DFT results

[rev-vdW-DF2] hydroxylated α-cristobalite SiO2(101) (single silanols, 4.9 OH/nm²), band of the bend of OH bonded to Mg and Si (the higher in wavenumber of 2 such; one mode per cell) at the reacting site after the step Mg-O-H* + HfCl4 → Mg-O-HfCl3* + HCl (earlier: MgCp2 binds at O-H and loses Cp as CpH, then H2O replaces the grafted group's Cp with OH, releasing CpH), cell area 1.6 nm² (remark: such values missed their lab check in r2SCAN+rVV10; the product may have lower forms): band position (harmonic approximation) = 1039 1/cm